With PBE, we obtain for cubic CrSe₂ (#227) (remark: doubtful: it includes the strain energy of another functional's geometry) an energy relative to the octahedral (1T) structure of 21.79 meV/atom.
Calculations on α-MgCl2 (R-3m) with LDA (remark: doubtful: it includes the strain energy of another functional's geometry) yield an energy relative to the octahedral (1T) structure of -0.060 meV/atom.
With LDA, we obtain for HfSe2 (Pa-3) (remark: doubtful: it includes the strain energy of another functional's geometry) an energy relative to the octahedral (1T) structure of 293.9 meV/atom.
With r2SCAN+rVV10, we obtain for hexagonal PtSe₂ (#194) (remark: doubtful: it includes the strain energy of another functional's geometry) an energy relative to the octahedral (1T) structure of 446.9 meV/atom.
With rSCAN, we obtain for cubic CrTe₂ (#205) (remark: doubtful: it includes the strain energy of another functional's geometry) an energy relative to the octahedral (1T) structure of 61.01 meV/atom.
Calculations on hexagonal HfS₂ (#194) with PBE+D3(BJ) yield an energy relative to the octahedral (1T) structure of 216.3 meV/atom.
With PET-OMAD-S (machine-learned potential), we obtain for monoclinic NbTe₂ (#12) (remark: doubtful: it includes the strain energy of another functional's geometry) an energy relative to the octahedral (1T) structure of -35.06 meV/atom.
With MACE-MPA-0 (machine-learned potential), we obtain for cubic PtS₂ (#205) (remark: doubtful: it includes the strain energy of another functional's geometry) an energy relative to the octahedral (1T) structure of 261.6 meV/atom.
Calculations on HfTe2 (Pa-3) with r2SCAN+rVV10 yield an energy relative to the octahedral (1T) structure of 304.5 meV/atom.
With MACE-MPA-0 (machine-learned potential), we obtain for cubic SnSe₂ (#205) (remark: doubtful: it includes the strain energy of another functional's geometry) an energy relative to the octahedral (1T) structure of 206.6 meV/atom.